formula	space group	method	remark	formation energy referenced to the P$\bar{3}$m1 phases of NiO$_2$ and PtO$_2$ [meV atom⁻¹]
trigonal nickel platinum oxide Ni$_3$PtO$_8$	#164	PET-OMat-S (machine-learned potential)	doubtful: it includes the strain energy of another functional's geometry	7.951
monoclinic nickel platinum oxide NiPtO$_4$	#10	RPA@r2SCAN	-	36.30